Simulation summary

| crystal | symmetry | case | functional | out-of-plane strain ε⊥ for the (001) orientation [%] |
|---|---|---|---|---|
| tetragonal AgSbF₂Br₂ | P4mm | biaxial ε∥ = -1%, (001) plane | PBE+D3(BJ) | 1.780 |
| tetragonal Cd₂ZnTe₃ | I4̄m2 | biaxial ε∥ = -2%, (001) plane | DFT (PBE) | 2.382 |
| tetragonal MoAl₂ | P4/mmm | biaxial ε∥ = +0.75%, (001) plane | DFT (PBE) | -0.345 |
| tetragonal La₂CoO₄ | I4/mmm | biaxial ε∥ = +1.2%, (001) plane | DFT (PBEsol) | -0.970 |